{"compound": "a-InGaZnO (In:Ga:Zn = 1:1:2)", "system": "O atom (bonded to 1 Ga and 3 Zn; 3.49 Å from the defect) at interstitial H (charge -1; as a hydroxyl; nearest metals Zn at 2.5 Å, In at 2.6 Å, Zn at 2.6 Å, Zn at 2.9 Å and Zn at 3.0 Å)", "method": "DFT-r2SCAN", "remark": "such values missed their lab check; a learned potential made the glass; it may ionize in a larger cell; metals trap two of the electrons, and in HSE06 such forms are almost never as stable as charge +1; includes a lasting rearrangement of the glass", "¹⁷O quadrupolar coupling constant C_Q [MHz]": 2.58, "quadrupole asymmetry parameter η": 0.71}